DFT results

Crystal	Space group	Case	Method	Remark	Result
gas-phase dissociation W(C2Me2)(CO)4 → W(CO)4 + MeC≡CMe	-	C2Me2: 2-butyne	PBE0-D3(BJ)//ωB97X-D3(BJ)	not checked against measurements	bond dissociation energy (BDE) at 0 K 2.53 eV
individual Ir adatom on a one-atom-thick Cu overlayer lattice-matched to its Ir(111) substrate	-	-	transition-state theory on RPBE with r2SCAN+rVV10's prefactor	not checked against measurements; the added element's arrangement is assumed	single-path hopping rate in the most favorable direction at 25 °C 7.8e+09 s⁻¹; single-path hopping rate in the most favorable direction at 100 °C 2.4e+10 s⁻¹; single-path hopping rate in the most favorable direction at 250 °C 9e+10 s⁻¹
a stack of monoclinic HfO2(010) between W(110) electrodes	-	interface 2	r²SCAN	one small model of the interface; the same calculation in HSE06 failed its lab check	SBH for electrons at the metal/oxide contact 1.45 eV
amorphous InGaZnO₄ (a-InGaZnO₄)	-	In atom (neighbours O at 2.08, 2.19, 2.21, 2.22 and 2.42 Å; nearest metal Zn at 2.95 Å; 2.14 Å from the defect) with the most spin in its sphere at an O vacancy (charge +1; the missing O was bonded to 1 In and 3 Zn; nearest metals Zn at 1.9 Å, Zn at 2.1 Å, In at 2.1 Å, Zn at 2.5 Å and Ga at 3.3 Å)	LAK on r2SCAN geometries	not checked against measurements; a learned potential made the glass; it may ionize in a larger cell; the isotropic part lacks core polarization; this form is never the stable one in HSE06	isotropic ¹¹⁵In HFCC 2161 MHz; ¹¹⁵In A-tensor principal value (smallest by absolute value) 2110 MHz; principal ¹¹⁵In hyperfine coupling constant of intermediate magnitude 2113 MHz; principal ¹¹⁵In hyperfine coupling constant of greatest magnitude 2260 MHz
clean (110) facet of W	-	MoF6 adsorbed on a full inhibitor layer of aniline (bound by aniline → C6H6N* + ½ H2; 2.0 per nm²), lateral cell area: 1.48 nm²	transition-state theory on optB88-vdW//r2SCAN+rVV10	not checked against measurements; with estimated vibrations	Arrhenius parameter Ea of molecular desorption at 400 °C 3.74 eV; log10 of the molecular desorption rate constant in s⁻¹ at 250 °C -19.5; log10 of the molecular desorption rate constant in s⁻¹ at 400 °C -11.4; log10 of the molecular desorption rate constant in s⁻¹ at 550 °C -6.4
Ni segregant at the Σ11 (113)[11̄0] STGB in fcc Cu	-	substitutional at a Cu site 2.2 Å from the GB plane, one solute per 0.85 nm²	r²SCAN	this method missed its lab check	impurity segregation energy with respect to the substitutional position in bulk Cu (negative = attractive) 0.04 eV
reaction Ru(dmbd)(CO)* → Ru(dmbd)* + CO* on Ru(10-15)	-	dmbd: 2,3-dimethylbutadiene	r2SCAN+rVV10//rev-vdW-DF2	the same calculation in rev-vdW-DF2 missed its lab check	reaction barrier measured from the adsorbed reactant 0.29 eV
beta-Si3N4	P63/m	C on N's site, on the N site with 3 Si neighbours at a mean 1.73 Å, net spin 1 μB at charge 0 and 0 μB at charge -1, in a metastable form at charge -1	HSE06 + one-dimensional multiphonon theory	other routes probably dominate; such values missed their lab check badly, and real capture can be far faster	direct non-radiative multiphonon capture cross-section for holes at 300 K, defect initially in charge state -1 1.3e-18 cm²; direct non-radiative multiphonon capture cross-section for holes at 150 K, defect initially in charge state -1 1.8e-18 cm²; direct non-radiative multiphonon capture cross-section for holes at 450 K, defect initially in charge state -1 1.8e-18 cm²; hole trapping coefficient at 300 K via direct multiphonon emission, trap charge state -1 prior to capture 1.5e-11 cm³/s; apparent activation energy Eσ for hole capture at charge -1, from the cross-section near 300 K 0.00 eV
Cu₂O(100) with a bridging OH density of 5.6 nm⁻², as a model of the native oxide on Cu	-	reaction HfCp2Cl2 → Hf(C5H5)2Cl* + Cl* (HfCp2Cl2 = dichlorobis(cyclopentadienyl)hafnium), lateral cell area: 1.43 nm²	r2SCAN+rVV10	not checked against measurements	ΔE_rxn (separated reactants → adsorbed products, surface annealed) -1.17 eV
gaseous InFCl	-	name: chlorofluoroindium	r2SCAN-D4//ωB97X-D3(BJ)	not checked against measurements	VIE 9.60 eV; IE_ad 8.62 eV; vertical electron affinity (VEA) 2.60 eV; adiabatic electron affinity 3.13 eV; vertical detachment energy of the anion 3.47 eV
Mo(110)-(2×1) with 0.5 ML of O in threefold hollow sites	-	Al atom (bonded to 2 C and Cl, and to O of the surface) of intact adsorbed AlMe2Cl, 0.89 nm⁻² coverage	PBEsol ΔSCF on r2SCAN+rVV10 geometries	not checked against measurements; at best metastable, as a reacted form is lower	Al 2p3/2 core-electron binding energy shift (ΔCEBE) relative to Al attached to 2 C and Cl in an isolated (CH3)2AlCl molecule, once the adsorbate-free surface's work function is added -1.90 eV
pristine (0001) facet of hexagonal-phase La₂O₃	-	C atom (in C2H6N; bonded to 3 H and N, and to La of the surface; C-N 1.47 Å, C-surface La 3.06 Å) of the adsorbed product of the step Hf(NMe2)4 → Hf(NMe2)3* + NMe2*, 0.83 nm⁻² coverage	r2SCAN ΔSCF on r2SCAN+rVV10 geometries	its lab check passed, but had no case like this; the product may have lower forms; a little less sure, as it converged slowly	C 1s core ionization energy (relative to the vacuum level of the surface with no adsorbate, calibrated using one experimental peak) 289.83 eV
aqueous-phase reaction with reactants H₃PO₄ + Si(OH)₃(OBF(OH)) and products P(O)(OH)₂(OBF(OH)) + Si(OH)₄	-	non-ionized species at 1 mol·L⁻¹ in pure water, solvent not modeled explicitly	r2SCAN-D4/SMD//B3LYP-D4	checked against only a few measurements	reaction Gibbs energy ΔrG at 25 °C 7.3 kJ/mol
pair of neutral Be and Rb atoms in vacuum	-	energies in the center-of-mass system, collision at zero impact parameter, lowest state found	scalar-relativistic MP2	not checked against measurements	turning-point distance for a collision energy of 1000 eV 0.3397 angstrom; turning-point distance for a collision energy of 3000 eV 0.1983 angstrom
pair of neutral Ni and Zn atoms in vacuum	-	lowest electronic state found, relative to the separated-atom limit	scalar-relativistic LDA	not checked against measurements	interaction energy ΔE_int at 0.6 Å 688.7 eV; interaction energy ΔE_int at 0.7 Å 408.0 eV; interaction energy ΔE_int at 0.8 Å 244.7 eV; interaction energy ΔE_int at 0.9 Å 146.3 eV; interaction energy ΔE_int at 1 Å 88.65 eV; interaction energy ΔE_int at 1.1 Å 53.60 eV
ScAl7N8	Cm	Cr on Sc's site, an ordered alloy	DD-RSH-CAM	a charge may not be stable; this method missed its lab check	maximum stable charge state 2 e